DFT results

Formula & System & Functional & Remark & EA (adiabatic) [eV] \\
\hline
gaseous InBr2(NHMe2) & name: dibromo(dimethylamine)indium & ωB97M-V//ωB97X-D3(BJ) & not checked against measurements & 2.73 \\
gaseous BH(NCO) & name: hydrido(isocyanato)boron & ωB97M-V//ωB97X-D3(BJ) & not checked against measurements; a ground state's spin is unsure & 0.67 \\